First-principles data

According to PET-MAD-S 1.6+D3(BJ) (machine-learned potential), GaSeS (P-1) has a bulk modulus of 33 GPa. At the PET-OMat-S (machine-learned potential) level, CoPd3Ge2Si2 (P4mm) shows a bulk modulus of 142 GPa. According to PBEsol, Fr4AgBr3 (Cmmm) has a bulk modulus of 11 GPa. According to HSE06, K2Li2HfSe4 (C2/m) has a bulk modulus of 33 GPa.